{"compound": "an O vacancy near the interface of amorphous Al2O3 on SnO(001)", "system": "1.7 Å into the amorphous Al2O3 from interface 1, total charge 0, reaction: the O vacancy + H2 → 2 H on its cations", "method": "RPBE + transition-state theory with a kT/h prefactor", "remark": "one path at one site in one model; not checked against measurements", "log10 of the zero-point-corrected forward rate per second (at 125 °C)": 4.2, "log10 of the zero-point-corrected forward rate per second (at 400 °C)": 8.0, "log10 of the zero-point-corrected reverse rate per second (at 125 °C)": -2.9, "log10 of the zero-point-corrected reverse rate per second (at 400 °C)": 3.8}